DFT results

(10-10) RhCo surface (R-3m, #166), 3.8 Å thick layer by r2SCAN meta-GGA => work function φ 4.65 eV